Relaxed structures from a DFT study of CHCHCC adsorbed on Si/Ti-terminated Ti5Si3(0001)

They can include metastable forms and reference structures, such as a clean host or a free molecule. Learned potentials proposed many of the starting structures, and made any amorphous part.

A slab (C4H2Si36Ti54, net moment 1.4 μB), relaxed in rev-vdW-DF2 with the first 48 atoms held:
96
Lattice="12.894 0 0 -6.447 11.1665 0 0 0 25" pbc="T T F"
Si 6.447 0.807 6
Si 2.525 1.458 6
Si 10.369 1.458 6
Ti 0 1.858 6
Ti 4.838 2.793 6
Ti 8.056 2.793 6
Si 0 4.529 6
Si 3.922 5.18 6
Si 8.972 5.18 6
Ti 6.447 5.58 6
Ti -1.609 6.515 6
Ti 1.609 6.515 6
Si 6.447 8.251 6
Si -2.525 8.902 6
Si 2.525 8.902 6
Ti 0 9.303 6
Ti -4.838 10.237 6
Ti 4.838 10.237 6
Ti 4.298 0 7.276
Ti 8.596 0 7.276
Ti -2.149 3.722 7.276
Ti 2.149 3.722 7.276
Ti -4.298 7.444 7.276
Ti 4.298 7.444 7.276
Ti 1.609 0.929 8.552
Ti 11.285 0.929 8.552
Ti 6.447 1.864 8.552
Si 3.922 2.264 8.552
Si 8.972 2.264 8.552
Si 0 2.915 8.552
Ti 4.838 4.651 8.552
Ti 8.056 4.651 8.552
Ti 0 5.586 8.552
Si -2.525 5.987 8.552
Si 2.525 5.987 8.552
Si 6.447 6.637 8.552
Ti -1.609 8.373 8.552
Ti 1.609 8.373 8.552
Ti 6.447 9.308 8.552
Si -3.922 9.709 8.552
Si 3.922 9.709 8.552
Si 0 10.36 8.552
Ti 4.298 0 9.829
Ti 8.596 0 9.829
Ti -2.149 3.722 9.829
Ti 2.149 3.722 9.829
Ti -4.298 7.444 9.829
Ti 4.298 7.444 9.829
Ti 0.001 9.246 11.031
Si 6.447 0.736 11.133
Si 2.547 1.478 11.087
Si 10.343 1.488 11.095
Ti -0.001 1.837 11.076
Ti 4.879 2.792 11.075
Ti 8.011 2.784 11.066
Si -0.007 4.501 11.065
Si 3.902 5.189 11.092
Si 8.976 5.169 11.063
Ti 6.445 5.554 11.072
Ti -1.623 6.519 11.138
Ti 1.595 6.524 11.086
Si 6.443 8.222 11.087
Si -2.562 8.92 11.123
Si 2.558 8.918 11.103
Ti -4.874 10.259 11.065
Ti 4.866 10.261 11.085
Ti 4.259 0.018 12.536
Ti 8.646 0.001 12.54
Ti 2.149 3.743 12.524
Ti 4.299 7.443 12.53
Ti 8.589 7.401 12.494
Ti -2.151 3.779 12.565
Ti 4.863 4.632 13.447
Ti 8.015 4.627 13.425
Ti 0.027 5.569 13.449
Ti 1.61 0.912 13.454
Ti 11.268 0.949 13.466
Ti 6.445 1.913 13.463
Ti -1.499 8.347 13.498
Ti 6.461 9.278 13.459
Si -0.005 10.438 13.548
Ti 1.596 8.42 13.557
Si -3.948 9.701 13.633
Si 3.939 2.287 13.679
Si 8.952 2.288 13.663
Si 0.002 2.866 13.664
Si 6.448 6.599 13.677
Si 3.984 9.733 13.693
Si 2.547 5.993 13.755
Si -2.571 5.985 13.879
C 1.205 6.754 14.738
C -0.034 7.342 14.795
C -2.351 7.147 15.382
C -1.103 7.646 15.716
H -3.232 7.447 15.96
H -0.955 8.353 16.542

A slab (C4H2Si36Ti54, net moment 0.1 μB), relaxed in rev-vdW-DF2 with the first 48 atoms held:
96
Lattice="12.894 0 0 -6.447 11.1665 0 0 0 25" pbc="T T F"
Si 6.447 0.807 6
Si 2.525 1.458 6
Si 10.369 1.458 6
Ti 0 1.858 6
Ti 4.838 2.793 6
Ti 8.056 2.793 6
Si 0 4.529 6
Si 3.922 5.18 6
Si 8.972 5.18 6
Ti 6.447 5.58 6
Ti -1.609 6.515 6
Ti 1.609 6.515 6
Si 6.447 8.251 6
Si -2.525 8.902 6
Si 2.525 8.902 6
Ti 0 9.303 6
Ti -4.838 10.237 6
Ti 4.838 10.237 6
Ti 4.298 0 7.276
Ti 8.596 0 7.276
Ti -2.149 3.722 7.276
Ti 2.149 3.722 7.276
Ti -4.298 7.444 7.276
Ti 4.298 7.444 7.276
Ti 1.609 0.929 8.552
Ti 11.285 0.929 8.552
Ti 6.447 1.864 8.552
Si 3.922 2.264 8.552
Si 8.972 2.264 8.552
Si 0 2.915 8.552
Ti 4.838 4.651 8.552
Ti 8.056 4.651 8.552
Ti 0 5.586 8.552
Si -2.525 5.987 8.552
Si 2.525 5.987 8.552
Si 6.447 6.637 8.552
Ti -1.609 8.373 8.552
Ti 1.609 8.373 8.552
Ti 6.447 9.308 8.552
Si -3.922 9.709 8.552
Si 3.922 9.709 8.552
Si 0 10.36 8.552
Ti 4.298 0 9.829
Ti 8.596 0 9.829
Ti -2.149 3.722 9.829
Ti 2.149 3.722 9.829
Ti -4.298 7.444 9.829
Ti 4.298 7.444 9.829
Ti 0.015 1.819 11.045
Ti 4.875 2.809 11.015
Ti 6.45 5.544 11.028
Si 6.454 0.772 11.108
Si 2.578 1.49 11.138
Si 10.35 1.479 11.123
Ti 8.049 2.817 11.093
Si -0.011 4.487 11.088
Si 3.902 5.196 11.087
Si 9.008 5.197 11.135
Ti -1.574 6.536 11.068
Ti 1.578 6.514 11.077
Si 6.446 8.196 11.134
Si -2.555 8.92 11.08
Si 2.539 8.894 11.056
Ti -0.003 9.268 11.083
Ti 4.857 10.237 11.079
Ti -4.879 10.263 11.091
Ti 2.129 3.787 12.522
Ti -4.268 7.447 12.548
Ti 4.245 7.457 12.536
Ti 2.156 11.05 12.505
Ti -2.136 11.126 12.539
Ti -2.168 3.762 12.593
Ti 11.449 0.829 13.406
Ti -0.002 5.59 13.443
Ti 1.591 0.916 13.482
Ti 6.442 1.961 13.509
Si 8.979 2.08 13.529
Si 3.845 2.239 13.505
Ti 4.814 4.643 13.547
Si 6.434 6.68 13.537
Ti -1.625 8.426 13.469
Ti 1.613 8.401 13.456
Ti 6.448 9.315 13.499
Si 0.028 2.895 13.626
Ti 8.027 4.595 13.567
Si 2.465 6.033 13.707
Si -2.452 6.08 13.658
Si -3.954 9.725 13.695
Si 3.964 9.712 13.729
Si 0.009 10.347 13.693
C 6.127 3.814 14.73
C 9.613 3.351 14.813
C 7.263 3.169 15.083
H 10.62 3.596 15.156
C 8.501 3.618 15.629
H 8.548 4.248 16.527

A slab (C4H2Si36Ti54, net moment 0.9 μB), relaxed in rev-vdW-DF2 with the first 48 atoms held:
96
Lattice="12.894 0 0 -6.447 11.1665 0 0 0 25" pbc="T T F"
Si 6.447 0.807 6
Si 2.525 1.458 6
Si 10.369 1.458 6
Ti 0 1.858 6
Ti 4.838 2.793 6
Ti 8.056 2.793 6
Si 0 4.529 6
Si 3.922 5.18 6
Si 8.972 5.18 6
Ti 6.447 5.58 6
Ti -1.609 6.515 6
Ti 1.609 6.515 6
Si 6.447 8.251 6
Si -2.525 8.902 6
Si 2.525 8.902 6
Ti 0 9.303 6
Ti -4.838 10.237 6
Ti 4.838 10.237 6
Ti 4.298 0 7.276
Ti 8.596 0 7.276
Ti -2.149 3.722 7.276
Ti 2.149 3.722 7.276
Ti -4.298 7.444 7.276
Ti 4.298 7.444 7.276
Ti 1.609 0.929 8.552
Ti 11.285 0.929 8.552
Ti 6.447 1.864 8.552
Si 3.922 2.264 8.552
Si 8.972 2.264 8.552
Si 0 2.915 8.552
Ti 4.838 4.651 8.552
Ti 8.056 4.651 8.552
Ti 0 5.586 8.552
Si -2.525 5.987 8.552
Si 2.525 5.987 8.552
Si 6.447 6.637 8.552
Ti -1.609 8.373 8.552
Ti 1.609 8.373 8.552
Ti 6.447 9.308 8.552
Si -3.922 9.709 8.552
Si 3.922 9.709 8.552
Si 0 10.36 8.552
Ti 4.298 0 9.829
Ti 8.596 0 9.829
Ti -2.149 3.722 9.829
Ti 2.149 3.722 9.829
Ti -4.298 7.444 9.829
Ti 4.298 7.444 9.829
Ti 4.848 2.826 11.026
Ti 8.061 2.825 11.021
Si 0.005 4.54 11.039
Ti 1.581 6.555 11.043
Ti -4.877 10.295 11.036
Ti 4.858 10.272 11.035
Si 6.442 0.811 11.102
Si 2.558 1.498 11.114
Si 10.334 1.482 11.127
Ti 0 1.833 11.111
Si 3.87 5.197 11.123
Si 9.038 5.212 11.075
Ti -1.574 6.56 11.064
Si 6.452 8.246 11.064
Si 2.57 8.924 11.127
Ti -0.017 9.282 11.111
Ti 6.455 5.441 11.17
Si -2.608 8.934 11.164
Ti 4.333 0.043 12.539
Ti -2.006 3.731 12.505
Ti 2.041 3.757 12.528
Ti 4.492 7.388 12.526
Ti 2.072 11.156 12.515
Ti 8.241 7.309 12.706
Ti 6.464 2.342 13.375
Ti -0.005 5.629 13.439
C 6.577 5.727 13.37
Ti 6.412 9.517 13.418
Ti 1.653 0.94 13.495
Ti 11.31 0.895 13.481
Si 9.065 2.199 13.529
Ti 8.389 4.568 13.473
Ti -1.626 8.453 13.52
Ti 1.565 8.455 13.474
Si -3.937 9.693 13.545
Si 3.893 2.325 13.59
Ti 4.623 4.766 13.643
Si -2.477 6.096 13.618
Si 2.443 6.11 13.597
Si 3.891 9.709 13.558
Si -0.025 10.379 13.742
Si 0.018 2.839 13.784
C 6.547 4.427 14.272
Si 6.143 7.192 14.527
C 6.018 4.702 15.594
C 5.6 6 15.855
H 5.89 3.886 16.314
H 5.092 6.248 16.79
